According to HISS, TiRhCoZn(1 1 0) surface (space group F-43m, cubic) (8.3-Å-thick slab) has a calculated band gap of 0.00 eV.

At the HISS level, the (10-10) surface of EuCdSn (space group P63mc) (4.2 Å film) shows a calculated band gap of 0.00 eV.